Computed values

Compound, Space group, System, Method, Remark, Result
La3NiPd, C2/m, -, r2SCAN meta-GGA, -, net magnetic moment μ 0.00 μB/atom
GaTe on Bi2Te3, -, -, HSE06 with a spin-orbit shift, -, calculated Eg(Bi₂Te₃) 0.439 eV; calculated Eg(GaTe) 2.105 eV
CuCrF6, R-3, at 600 K, r2SCAN+U, -, 50% thermal conductivity accumulation frequency 92 cm⁻¹; 90% thermal conductivity accumulation frequency 222 cm⁻¹
In₂AlSb₃, "I-4m2, tetragonal", Hᵢ, HSE06 hybrid DFT, -, (+/-) transition level above the valence band 0.51 eV; (+/-) transition level below the conduction band 0.43 eV
BaP4Te2, Pnma, -, r2SCAN + spin-orbit coupling, "The undoped crystal's own electrons and holes change the coefficient by 10 μV/K or more up to 10¹⁸ per cm³ at 900 K, and the second set's often at heavier doping and lower temperature too. Those values hang on the gap, and on giving electrons and holes the same relaxation time. r2SCAN usually makes a gap too narrow. HSE06 gives these bands a gap of 1.64 eV", Seebeck coefficient along a at zero doping and T = 600 K 246 uV/K; undoped b-axis Seebeck coefficient at 600 K -724 uV/K; intrinsic Seebeck coefficient along the c axis at 600 K -258 uV/K
trihafnium tetranitride, "C2/m, monoclinic", "Ta_Hf, 4i site, fractional coordinates 0.23, 0, 0.73, growth regime where this defect forms most readily", r2SCAN with HSE06 band edges, further charges may be stable, formation energy in the +1 charge state with the Fermi level at the valence band maximum -1.76 eV; formation energy in the 0 charge state with the Fermi level at the valence band maximum 0.12 eV
Sr₈AsN₄, "F-43m, cubic", -, r2SCAN+rVV10, -, net magnetic moment μ 0.00 μB/atom
InO, I4/mmm, -, r2SCAN meta-GGA, -, hole polaron effective mass 0.53 m_e
BiAl₂Se₄, "P4/nnc, tetragonal", -, HSE06 + spin-orbit coupling, -, a-axis electrical conductivity per relaxation time σ/τ of the undoped material at 900 K 2.1e-05 ×10¹⁸ per Ω m s; σcc/τ at zero doping and T = 900 K 1.6e-05 ×10¹⁸ per Ω m s
L21 Fe₂VSn, -, -, HSEsol, -, formation energy per atom 0.04 eV atom⁻¹
Ba4CaMg3, Pmmm, -, r2SCAN meta-GGA, -, plasma energy ħω_p 2.17 eV; rms Fermi velocity ⟨v_F²⟩^(1/2) 3.25 ×10⁵ m/s; ρλ 37.1 ×10⁻¹⁶ Ω m²; minimum plasma frequency 1.48 eV; Drude plasma energy (maximum over directions) 2.98 eV; figure of merit ρλ along the optimal transport axis 22.4 ×10⁻¹⁶ Ω m²
ZnBeTe₂, "Pmn2₁, orthorhombic", Ho_Zn, r2SCAN+rVV10 with HSE06 band edges, 4f levels left out, (+/-) transition level above the valence band 1.71 eV; (+/-) transition level below the conduction band 0.86 eV